compound	space group	case	functional	remark	result
H2O2/HF oxidation of the Ge-H bond in the SiGe cluster model GeH(SiH3)2-H, in water	-	one-step oxidation mechanism, with 3 additional explicit waters, etchant as a preformed complex at 1 M	LC-ωPBE-D3(BJ)/SMD//B3LYP-D4	this method missed its lab check; the change with temperature is unreliable; B3LYP-D4 and ωB97M-V disagree, so the saddle may be misplaced; ωB97M-V's barriers for Ge and SiGe are far above those from measured etch rates	log10 of the Eyring rate constant per bond (s⁻¹) at 80 °C and 1 M preassociated etchant -13.2
decomposition of *RuCl2(CO)3 to *RuCl2(CO)2 and *CO on NH-modified Ru(0001) (NH coverage 7.9 nm⁻²)	-	supercell area of 1.02 nm²	r²SCAN+rVV10//rev-vdW-DF2	the same calculation in rev-vdW-DF2 missed its lab check on clean surfaces' barriers; the layer rearranges into a higher form than its reference, and a lower one may exist; the barrier may be too high, as the path starts above the reactants' lowest state	barrier height from the adsorbed reactant to the transition state 0.39 eV
rhodium (100) surface, bare before adsorption, with 3.5 × 10¹⁴ F atoms/cm² adsorbed	-	1.15 nm² supercell	r²SCAN+rVV10	its electronic state is in doubt	mean net atomic charge (Bader) before modification, surface Rh that gains 1 added F neighbours -0.04 e; post-modification mean Bader charge of surface Rh bound to 1 added F 0.24 e; mean d(Rh–Rh) of intact back bonds, pre-modification, surface Rh receiving 1 added F 2.650 Å; d_bb(Rh–Rh), mean over intact back bonds, after modification, surface Rh bonded to 1 added F 2.676 Å
hydroxylated (-111) face of monoclinic-phase HfO2 bearing 2.3 terminal and 2.3 bridging OH groups per square nanometer	-	P atom (bonded to 3 Cl) of intact adsorbed PCl3, adsorbate coverage of 0.76 per nm²	PBEsol ΔSCF on r²SCAN+rVV10 geometries	not checked against measurements; at best metastable, as a reacted form is lower; less sure, as electrons probably drifted into a level that the hole pulls down	ΔBE(P 2p3/2) vs. gas-phase PCl3 (reference P bonded to 3 Cl) -1.12 eV
wurtzite zinc(II) oxide	P6_3mc, hexagonal	defect pair of Cu incorporated on the Zn sublattice and Al incorporated on the Zn sublattice (CuZn–AlZn), charge 0, atom: O with 1 Al at 1.80 Å and 3 Zn at 2.02 to 2.03 Å, 1.8 Å from the defect	r²SCAN ΔSCF	such values missed their lab check	O 1s core-level shift relative to the perfect crystal 0.64 eV; initial-state O 1s binding-energy shift with respect to the pristine crystal 0.37 eV; screening contribution to the O 1s binding-energy shift with respect to the pristine crystal 0.27 eV
α-aluminium oxide	R-3c, rhombohedral	Cu interstitial (Cu_i), total spin moment of 1 μB in the 0 charge state and 0 μB in the -1 charge state, with a metastable structure in the 0 charge state	r2SCAN meta-GGA	one charge is never the lowest (negative U); one vibration describes it poorly; from an extrapolated curve; such barriers missed their lab check, and real ones can be far lower	classical barrier for electron capture at charge state 0 (configuration-coordinate diagram) 0.05 eV; Marcus barrier height for electron trapping at the defect with charge 0 0.05 eV; activation barrier for capture of a hole at charge -1, Marcus model 1.79 eV
4H-carborundum	-	defect pair of a C interstitial and Mg incorporated on the Si sublattice (C_i–Mg_Si), 4H polytype, charge -1, spin 1/2, on the quasi-cubic site of Si, about Cs symmetry, nucleus: C with 1 C at 1.27 Å, 2 Si at 1.79 to 1.95 Å and 1 Mg at 2.22 Å, part of the defect and with the most spin, mean of 2 alike	PBEsol on HSE06 geometries	-	¹³C Fermi contact term a 75.5 MHz; ¹³C anisotropic hyperfine parameter b (A∥ = a + 2b) 23.9 MHz; N↑ − N↓ in the atom's Voronoi cell 0.252 electrons
2H-WS2	P63/mmc	Ta on W's site next to interstitial H, 2H polytype, at the measured lattice, charge 0	r2SCAN meta-GGA	such values missed their lab check, which had only other elements	average change in sulfur 2p binding energy from its perfect-crystal value for 4 atoms 2.3 Å from the defect center (initial-state approximation) -0.18 eV; average change in tungsten 4f binding energy from its perfect-crystal value for 2 atoms 2.4 Å from the defect center (initial-state approximation) 0.34 eV; initial-state ΔE_B(S 2p) w.r.t. perfect crystal (avg. of 2 atoms at r = 3.2 Å from defect center, lower-valued of 2 site types at this r) -0.28 eV; initial-state S 2p core-level binding energy shift relative to the pristine crystal, averaged over 2 atoms at 3.2 Å from the defect center (higher value of 2 inequivalent site types at that distance) 0.14 eV; average change in tungsten 4f binding energy from its perfect-crystal value for 2 atoms 3.3 Å from the defect center (initial-state approximation) -0.06 eV; average change in tungsten 4f binding energy from its perfect-crystal value for 2 atoms 4.0 Å from the defect center (initial-state approximation) -0.12 eV
fluorinated rutile SnO2(110), with 4.7 terminal F and 4.7 bridging F per nm²	-	recoil ejection of O from the surface, O sitting 2.02 Å below the top atom, 3-fold coordinated to substrate Sn, one run after a 9.171 eV kick straight out along the normal, lateral cell area 1.29 nm², 0 K	r²SCAN molecular dynamics	-	O restoring force (t = 71.14 fs) 0.16 eV/Å
layered hexagonal (held flat) Al0.75Sc0.25N with O on 6.25% of the anion sites and compensating vacancies on 2.08% of the cation sites	-	clamped to the wurtzite phase's (0001) plane at +1% biaxial strain, one quasi-random Al35Sc12N45O3 cell	r2SCAN meta-GGA	not checked against measurements	energy relative to the wurtzite film 229.3 meV per formula unit
fluorinated anatase TiO2(101), with 10.3 F per nm²	-	reaction Ti* + 4 F* + SiI4(g) → Ti vacancy + TiF3I(g) + SiFI3(g) at a top Ti atom (originally bonded to 4 O and 2 F), 1.16 nm² cell	ωB97M-V//r²SCAN+rVV10	r2SCAN+rVV10 missed its lab check on which materials etch	net reaction energy per atom removed 3.40 eV
C (carbon)	Fd-3m, cubic	cleavage along a (111) plane decorated with Li interstitials, 1 Li per 4 primitive in-plane unit cells (planar density 4.56 × 10¹⁴ cm⁻²), electrically neutral cell, fracture plane between layers initially 1.54 Å apart	HSE06 on r²SCAN geometries	not checked against measurements; may depend on the slab's thickness; less certain, as the guest may lift the face's reconstruction	change in relaxed work of separation per Li atom (bulk-to-surface segregation energy, negative if embrittling) -8.47 eV; change in relaxed work of separation ΔW_sep/W_sep,0 relative to the pure crystal -75.3 %; relaxed W_sep (total for the two surfaces) 2.03 J m⁻²
OSiMe3- and OH-terminated amorphous SiO2 (2.1 and 2.1 per nm², respectively)	-	O atom (in C4H13HfO4; bonded to H, C and Hf) of reacted Hf(OMe)4 (turned into C4H13HfO4 (with H from the slab, on O)), adsorbate coverage of 0.69 per nm²	r²SCAN+rVV10	one small patch, and a learned potential made the glass; the surface is metastable, as it has a lower form; other products may be lower	oxygen–hydrogen bond length 0.97 Å; oxygen–carbon bond length 1.44 Å; oxygen–hafnium bond length 2.37 Å; height above the topmost non-hydrogen atom of the adsorbate-free surface -2.6 Å
short-circuited Cu(111)/wurtzite Al0.86B0.14N(0001)/Cu(111) capacitor	-	8 cation layers thick, ordered alloy with minority cations in zigzag chains, fcc Cu strained to match the film, abrupt interfaces, single domain	HSE06 band edges on the r²SCAN+rVV10 line-up	this method missed its lab check; the electrode is strained by up to 6.1%	electron barrier Φ_e at the interface with negative bound polarization charge 3.82 eV; electron injection barrier at the electrode to which the polarization points 3.21 eV; hole barrier height for polarization directed away from the interface 2.06 eV; hole Schottky barrier height with polarization pointing toward the interface 2.67 eV
HF-mediated splitting of the Hf–O bond in the Hf(OH)3-OSi(OH)3 cluster model of hafnium silicate in aqueous media	-	1 M etchant, 3 more waters treated explicitly, bond from the metal to the incoming group forms first	PBE0-D3(BJ)/SMD//B3LYP-D4	this method missed its lab check; includes the metal's uptake of water; the metal may hold too few waters; forms with a further bridge, which can be much lower, were left out	ΔG‡(TS1) vs. separated reactants (Hf–F formation, 25 °C) -5.3 kJ/mol; Gibbs energy ΔG of the Hf–O bond-breaking transition state TS3 at 25 °C referenced to infinitely separated reactants -13.1 kJ/mol
luzonite-type Ga0.75Al0.25As	-	Mn incorporated on the Ga sublattice (MnGa), alloy with an ordered atomic arrangement	r2SCAN meta-GGA	-	nearest-neighbour Mn–As distance, charge state 0 2.46 Å; off-centre displacement of the Mn atom at charge 0 0.01 Å; nearest-neighbour Mn–As distance, charge state -1 2.50 Å; off-centre displacement of the Mn atom at charge -1 0.01 Å
dissociation of adsorbed Si2H6 into adsorbed SiH3SiH2 and H on I-precovered Mo(110) (6.2 I atoms per nm²)	-	supercell area of 1.12 nm²	harmonic transition-state theory on rev-vdW-DF2	this method missed its lab check on clean surfaces' barriers; any barrier to entering the layer is left out; the saddle is mainly another motion than the bond's breaking; may be too fast, as any rise to the separated fragments isn't counted; a reactant or product has no intact minimum	log10(reaction probability per collision from the gas) at 300 °C, site blocking by the layer ignored -2.2
cubic aluminium arsenide	-	defect pair of O incorporated on the As sublattice and O incorporated on the As sublattice (OAs–OAs), charge +2, C2v symmetry, local vibrational mode: the 2nd highest of 10 found about its light atoms, shared by the defect's O and O	PBEsol at r²SCAN's lattice	further local modes may be missing	harmonic frequency calculated in the 64-atom host supercell with one k-point 471 cm⁻¹
amorphous In-Ga-Zn oxide (In:Ga:Zn = 1:4:1)	-	Ga atom (neighbours O at 1.81, 1.83 and 1.91 Å; H at 1.58 Å; nearest metal Ga at 3.02 Å; 1.58 Å from the defect) at an O vacancy holding one H (charge -1; as H on metal; the missing O was bonded to 1 In, 2 Ga and 1 Zn; nearest metals Ga at 1.7 Å, Zn at 2.1 Å, In at 2.3 Å, Ga at 2.6 Å and Ga at 3.4 Å)	LAK on r²SCAN geometries	such values missed their lab check; a learned potential made the glass; metals trap two of the electrons, and in HSE06 such forms are almost never as stable as charge +1; includes a lasting rearrangement of the glass	⁷¹Ga QCC (C_Q) 13.7 MHz; quadrupole asymmetry parameter η 0.76
amorphous oxide of In and Zn in the atomic ratio 5:1	-	O atom (bonded to 4 In; 2.75 Å from the defect) at an O vacancy holding two H (charge 0; as two H on metals; the missing O was bonded to 2 In and 1 Zn; nearest metals Zn at 1.9 Å, In at 2.2 Å, In at 2.4 Å, Zn at 3.2 Å and In at 3.4 Å)	HSE06 on r²SCAN geometries	such values missed their lab check; a learned potential made the glass; the structure isn't a minimum in HSE06	¹⁷O NMR quadrupolar coupling parameter C_Q 3.58 MHz
MoP (molybdenum monophosphide)	P-6m2, hexagonal	vacancy-mediated Nb diffusion, substitutional on the Mo site, paired with a Mo vacancy, chemical potentials limited by the elemental phases or spontaneous vacancy formation, competing compounds neglected	optB86b-vdW on r²SCAN geometries	the same calculation in r2SCAN missed its lab check; a structure wasn't relaxed in its final electronic state; diffusion in real samples may be far faster	activation energy of diffusion with equilibrium vacancies, Mo-rich 6.26 eV; activation energy of diffusion with equilibrium vacancies, P-rich 4.89 eV
Si-Si bond cleavage in SiH(SiH3)2-SiH3 (a cluster model of silicon) by F⁻ in aqueous solution	-	6 additional explicit water molecules, 1 M etchant, direct pathway without adduct formation	LC-ωPBE-D3(BJ)/SMD//B3LYP-D4	this method missed its lab check; the change with temperature is unreliable	log₁₀(k_TST/s⁻¹) per bond (80 °C, [etchant] = 1 M) -8.2
Ga2O3 in the amorphous state	-	O atom (bonded to 3 Ga; 2.84 Å from the defect) at an O vacancy (charge 0; the missing O was bonded to 3 Ga; nearest metals Ga at 1.4 Å, Ga at 1.5 Å, Ga at 2.3 Å, Ga at 3.3 Å and Ga at 3.3 Å)	r2SCAN meta-GGA	such values missed their lab check; a learned potential made the glass	¹⁷O NMR quadrupolar coupling parameter C_Q 5.38 MHz; quadrupole asymmetry parameter η 0.40
α-quartz GeO2	P3121	Hf on Ge's site, charge +1, spin 1/2, about C1 symmetry, nucleus: Hf with 4 O at 1.90 to 2.11 Å, part of the defect, 2.11 Å from the atom with the most spin	PBEsol on HSE06 geometries	-	N↑ − N↓ in the atom's Voronoi cell -0.016 electrons
interstitial In atom in the vicinity of the a-HfO2/a-InGaZn4O7 interface	-	6.0 Å into the amorphous HfO2 from interface 1, bonded to 6 O at charge +3, bonded to 1 Hf + 3 O at charge +1	TASK	one site in one model; not converged with the cell's size; the same calculation in HSE06 missed its lab check	defect effective U parameter centered on charge state +2 -0.95 eV
amorphous In-Zn oxide (In:Zn = 1:3)	-	In atom (with a share of the trapped electrons; neighbours O at 2.20, 2.28, 2.29, 2.30 and 2.47 Å; nearest metal Zn at 2.68 Å; 2.16 Å from the defect) at an O vacancy holding one H (charge -1; as H on metal; the missing O was bonded to 1 In and 3 Zn; nearest metals Zn at 1.9 Å, Zn at 2.0 Å, Zn at 2.1 Å, In at 2.2 Å and Zn at 3.1 Å)	LAK ΔSCF on r²SCAN geometries	not checked against measurements; a learned potential made the glass; it may ionize in a larger cell; metals trap two of the electrons, and in HSE06 such forms are almost never as stable as charge +1; without the cell's charged background, about 0.2 eV higher per unit of positive charge	In 3d core-level shift (CLS) from the mean In binding energy in the pristine film -0.66 eV
diamond cubic elemental silicon	Fd-3m, cubic	Bi–vacancy pair (VSi–BiSi), charge -1, spin 1, about C3v symmetry, nucleus: Si with 3 Si at 2.34 Å and 1 Bi at 2.71 Å, 4.51 Å from the atom with the most spin, mean of 3 alike	r²SCAN on HSE06 geometries	the isotropic part lacks core polarization	A_iso(²⁹Si) -17.2 MHz; axial component b of the ²⁹Si hyperfine tensor (A∥ = a + 2b) -3.53 MHz
YF3(010) with a single extra YF3 formula unit	-	reaction YCl* + F* + HCl(g) → YCl2* + HF(g) at the added Y atom (originally bonded to 6 F), 1.66 nm² supercell	HSE06-D3(BJ)//r²SCAN+rVV10	not checked against measurements	ΔE_uptake of the ligand 0.21 eV
wurtzite aluminium nitride	P6_3mc, hexagonal	defect pair of an Al-site vacancy and Zn incorporated on the Al sublattice (VAl–ZnAl), charge -1, spin 3/2, about Cs symmetry, nucleus: Al with 4 N at 1.83 to 1.90 Å, 3.86 Å from the atom with the most spin, mean of 2 alike	HSE06 hybrid DFT	the isotropic part lacks core polarization	aluminum-27 A-tensor principal value closest to zero -6.88 MHz; principal ²⁷Al hyperfine coupling of second-largest magnitude -8.08 MHz; aluminum-27 A-tensor principal value with the largest magnitude -8.26 MHz
MoSi2	I4/mmm	S migration by the interstitial mechanism, in the fastest direction, within the (001) plane, under 1 bar of S2, as if the solution stayed dilute and no compound formed	PBEsol + harmonic transition-state theory on rescaled r²SCAN geometries and vibrations	not checked against measurements	log10 permeability in atoms/(m·s) at 100 °C -68.8; log10 permeability in atoms/(m·s) at 400 °C -30.4; log10 permeability in atoms/(m·s) at 800 °C -12.6
zinc-blende GeSi	F-43m	interstitial Au, ordered model, charge +1, no free-carrier scattering, 1e20 defects/cm³	PBEsol (partly with r²SCAN force constants) + T-matrix and Boltzmann transport	the same calculation in r2SCAN missed its lab check on dopants that give free carriers; may not be converged in the phonon mesh; the real, disordered material conducts heat much less well; rough, as an atom is too loosely held to be harmonic	phonon thermal conductivity degradation (T = 300 K) 78 %; increase in thermal resistivity at 300 K 33 m K/kW
antiferrodistortive strontium titanium oxide	-	Ru incorporated on the Ti sublattice (RuTi), charge +1, spin 3/2, about C1 symmetry, nucleus: Ru with 6 O at 1.90 to 1.96 Å, part of the defect and with the most spin	PBEsol on HSE06 geometries	not checked against measurements; some of the distortion may be the host's own	C_Q(¹⁰¹Ru) -4.20 MHz